We ran SevenNet-l3i5 (machine-learned potential) on AuCu [I4_1/amd, tetragonal] and found that its formation energy per atom is -0.02 eV per atom. In experiments on AuCu (phase not stated), the formation enthalpy is -4.46 kcal/mol (298.15 K).

When Na2CsNbO4 [I-42m, tetragonal] is calculated with MACE-MPA-0 (machine-learned potential), the formation energy per atom is -2.27 eV per atom.

We ran LDA on CaPb2I6 [C2/m, monoclinic] and found that its formation energy per atom is -1.29 eV per atom.

We ran r2SCAN on Mg5ZnSe2Te4 [P3m1] and found that its formation energy per atom is -1.09 eV per atom.